First-principles data

[HSE06 hybrid DFT] CrRu3 (P-6m2): electronic DOS in a window of about ±0.2 eV centered on the Fermi energy = 0.758 states/eV per atom, mean Fermi velocity ⟨v_F⟩ = 5.613 10⁵ m/s
[GGA-PBEsol] monoclinic Y6P5As (C2/m), (010)-oriented surface, film 17.9 angstroms in thickness: electronic DOS in a window of about ±0.2 eV centered on the Fermi energy = 0.186 states/eV per atom
[r²SCAN+rVV10] hexagonal ScAgGa (P63/mmc), (11-20)-oriented surface, film 8.9 angstroms in thickness: electronic DOS in a window of about ±0.2 eV centered on the Fermi energy = 0.674 states/eV per atom
[rev-vdW-DF2] Pt3Ag2, (0001) film, thickness ≈ 12 Å, Ru substituted for the outermost Pt: electronic DOS in a window of about ±0.2 eV centered on the Fermi energy = 1.214 states/eV per atom, spin polarisation of the electronic states near the Fermi level = 11.49 %, maximum site-projected spin moment = 0.941 Bohr magnetons
[HSE06 hybrid DFT] Sr2Ag (C2/m), (001) surface, 22.5 Å film: electronic DOS in a window of about ±0.2 eV centered on the Fermi energy = 0.651 states/eV per atom
[mBEEF] rhombohedral MgCu2Zn4 (R-3m), (0001)-oriented surface, film 12.4 angstroms in thickness: electronic DOS in a window of about ±0.2 eV centered on the Fermi energy = 0.294 states/eV per atom
[r²SCAN+D3(BJ)] monoclinic Hf3TaSe8 (P2/m), sheet, 2L: electronic DOS in a window of about ±0.2 eV centered on the Fermi energy = 0.291 states/eV per atom
[optPBE-vdW] cubic Zr3Zn2O (P4132), (001)-oriented surface, film 3.6 angstroms in thickness: electronic DOS in a window of about ±0.2 eV centered on the Fermi energy = 1.024 states/eV per atom